Simulation summary

Task: estimate the PBEsol+D3(BJ) result for F (elemental fluorine) [I4/m] (at 2 GPa).
Answer: theoretical band gap 2.22 eV